{"formula": "triclinic SnHf3Sr4O12", "sg": "P-1", "xc": "r2SCAN", "avg. Bader charge (Sr) [e]": 1.62, "avg. Bader charge (Hf) [e]": 2.68, "avg. Bader charge (Sn) [e]": 2.57, "avg. Bader charge (O) [e]": -1.43}
{"formula": "YNiRh", "sg": "Imma", "xc": "r2SCAN", "avg. Bader charge (Y) [e]": 1.57, "avg. Bader charge (Ni) [e]": -0.49, "avg. Bader charge (Rh) [e]": -1.08}
{"formula": "trigonal Cr4W2V3", "sg": "P-3m1", "xc": "r2SCAN", "plasma energy ħω_p [eV]": 5.63, "v_F,rms [×10⁵ m/s]": 5.66, "ρλ [×10⁻¹⁶ Ω m²]": 9.25, "minimum unscreened plasma frequency [eV]": 5.30, "plasma frequency along the direction where it is highest [eV]": 5.78, "ρλ product along the best axis [×10⁻¹⁶ Ω m²]": 8.75}
{"formula": "tetragonal Mn2ThSi2", "sg": "I4/mmm", "xc": "r2SCAN", "thorium 6d density of states at the Fermi energy per eV per thorium atom": 0.43, "thorium 5f density of states at the Fermi energy per eV per thorium atom": 0.14, "manganese 3d density of states at the Fermi energy per eV per manganese atom": 0.44, "silicon 3p density of states at the Fermi energy per eV per silicon atom": 0.096}
{"formula": "tetragonal Hf3Se2", "sg": "I4/mmm", "xc": "r²SCAN+rVV10", "Im ε_inter at ħω = 3 eV": 8.8, "Im ε_inter at ħω = 5 eV": 10}
{"formula": "orthorhombic GaNiEr", "sg": "Pnma", "xc": "r2SCAN", "avg. Bader charge (Er) [e]": 1.52, "avg. Bader charge (Ni) [e]": -0.99, "avg. Bader charge (Ga) [e]": -0.53}
{"formula": "tetragonal Al5TaTi4", "sg": "P4/mmm", "xc": "r2SCAN", "Im ε_inter at ħω = 3 eV": 13, "Im ε_inter at ħω = 5 eV": 9.0}
{"formula": "orthorhombic Au8Ba3", "sg": "Immm", "xc": "r2SCAN", "Au–Au nearest-neighbor distance [Å]": 2.71, "minimum Ba–Au interatomic distance [Å]": 3.44}
{"formula": "trigonal VRuSrO6", "sg": "P3", "xc": "r2SCAN", "Curie–Weiss θ [K]": -56}
{"formula": "La3NiGaS7", "sg": "P63", "xc": "r2SCAN", "largest spin magnetic moment in an atom-centered sphere [μ_B]": 1.40, "average spin splitting within 1 eV below the valence band maximum [eV]": 0.018, "average spin splitting in the lowest 1 eV of unoccupied states [eV]": 0.007, "energy difference E_non-AM − E_AM between the most stable non-altermagnetic and altermagnetic orders [meV per magnetic atom]": 0.1}
{"formula": "trigonal Sn4SbTe7", "sg": "P-3m1", "xc": "r²SCAN+rVV10", "tin 5s density of states at the Fermi energy per eV per tin atom": 0.26, "tin 5p density of states at the Fermi energy per eV per tin atom": 0.12, "antimony 5s density of states at the Fermi energy per eV per antimony atom": 0.099, "antimony 5p density of states at the Fermi energy per eV per antimony atom": 0.21, "tellurium 5s density of states at the Fermi energy per eV per tellurium atom": 0.013, "tellurium 5p density of states at the Fermi energy per eV per tellurium atom": 0.47}
{"formula": "tetragonal Zn4Sr", "sg": "I4/mmm", "xc": "r2SCAN", "Zn–Zn nearest-neighbor distance [Å]": 2.56, "minimum Sr–Zn interatomic distance [Å]": 3.35}
{"formula": "monoclinic YSmK2O4", "sg": "P2/m", "xc": "r2SCAN", "remark": "4f levels left out", "E above hull [meV atom⁻¹]": 4, "theoretical density [g/cm³]": 4.79}
{"formula": "LaRh2B2N", "sg": "I4/mmm", "xc": "r2SCAN", "bulk modulus K [GPa]": 210}
{"formula": "RbTaSi3O9", "sg": "P-6c2", "xc": "r²SCAN + spin-orbit coupling", "r2SCAN+SOC band gap [eV]": 4.71}
{"formula": "tetragonal Pt6VNb", "sg": "P4/mmm", "xc": "r2SCAN", "density of states at the Fermi energy [per eV per atom]": 0.46}
{"formula": "orthorhombic MoW", "sg": "Cmmm", "xc": "r2SCAN", "optical reflectivity R at 450 nm [%]": 56, "optical reflectivity R at 550 nm [%]": 58, "optical reflectivity R at 633 nm [%]": 57, "optical reflectivity R at 650 nm [%]": 57}
{"formula": "monoclinic Nb3AgO8", "sg": "P21/c", "xc": "r2SCAN", "conduction-band effective mass at 4° from the c axis [m0]": 3.8, "m_e* at 4° from the (100) plane normal [m0]": 5.3, "effective mass of electrons along the crystallographic b axis [m0]": 5.5}
{"formula": "tetragonal ZrP2Se6", "sg": "P42/m", "xc": "r²SCAN+rVV10", "m_e* [m0]": 0.86}
{"formula": "trigonal Ag2IrY3", "sg": "P-3m1", "xc": "r2SCAN", "remark": "metallic, and in good metals electrons carry most of the heat", "κ_el at 300 K from the Wiedemann–Franz relation [W/m·K]": 36, "Pugh's ratio B/G": 2.79, "longitudinal wave velocity [km/s]": 4.03, "transverse sound velocity [km/s]": 1.98, "average sound speed v_avg [km/s]": 2.23, "Debye temperature [K]": 236, "minimum lattice thermal conductivity κ_min [W/m·K]": 0.56}
{"formula": "orthorhombic CdSr2AsP", "sg": "Cmc21", "xc": "r²SCAN+rVV10", "effective mass of electrons along the crystallographic b axis [m0]": 0.17, "m_e*[001] [m0]": 0.17, "electron effective mass along [100] [m0]": 0.22}
{"formula": "tetragonal AuRhFe2", "sg": "P4/mmm", "xc": "r2SCAN", "density of states at the Fermi energy [per eV per atom]": 0.62}
{"formula": "monoclinic SnHgAg2Te3S", "sg": "Cm", "xc": "r²SCAN+rVV10", "m_e* [m0]": 0.12}
{"formula": "monoclinic IrGaMnO6", "sg": "C2/c", "xc": "r²SCAN+U", "abs(C_Q) for Ga [MHz]": 5.59, "highest ν_NQR(Ga) [MHz]": 3.02}
{"formula": "PdTeO4", "sg": "C2/c", "xc": "r2SCAN", "mean atomic volume [Å^3/atom]": 16.4}
{"formula": "orthorhombic Al5Co6Ge", "sg": "Cmmm", "xc": "r2SCAN", "minimum Co–Ge interatomic distance [Å]": 2.43, "minimum Co–Al interatomic distance [Å]": 2.44}
{"formula": "monoclinic AsSe2", "sg": "P21", "xc": "r²SCAN+rVV10", "formation enthalpy [eV per atom]": -0.09}
{"formula": "Zr6RuGe2", "sg": "P-62m", "xc": "r2SCAN", "abs(C_Q) for Ge [MHz]": 24.7, "highest ν_NQR(Ge) [MHz]": 4.12}
{"formula": "La8CoSn2", "sg": "C2/m", "xc": "r2SCAN", "La 5d electron count per atom (filled states)": 2.3, "normalized first moment of the occupied La 5d projected density of states about E_F [eV]": -1.43, "La 4f electron count per atom (filled states)": 0.2, "normalized first moment of the occupied La 4f projected density of states about E_F [eV]": -1.09, "Co 3d electron count per atom (filled states)": 7.8, "normalized first moment of the occupied Co 3d projected density of states about E_F [eV]": -1.83}
{"formula": "orthorhombic Pd3BaSb", "sg": "Imma", "xc": "r2SCAN", "ε_1 at 633 nm": -0.43, "imaginary dielectric function ε_2(633 nm)": 17}
{"formula": "monoclinic VCo2Se4", "sg": "Cm", "xc": "r2SCAN", "C46 [GPa]": 6.3}
{"formula": "hexagonal FeTi6Te2", "sg": "P-62m", "xc": "r2SCAN", "C11 [GPa]": 208, "C12 [GPa]": 102, "C13 [GPa]": 72.5, "C33 [GPa]": 171, "C44 [GPa]": 76.7}